La3YAl8 (space group P3m1, no. 156)
functional: r²SCAN
average partial charge on lanthanum by Bader partitioning: 1.07 e
average partial charge on yttrium by Bader partitioning: 1.43 e
average partial charge on aluminum by Bader partitioning: -0.58 e

TaRuRh2 (space group P4/mmm, no. 123)
functional: r²SCAN
average partial charge on tantalum by Bader partitioning: 1.54 e
average partial charge on ruthenium by Bader partitioning: -0.37 e
average partial charge on rhodium by Bader partitioning: -0.58 e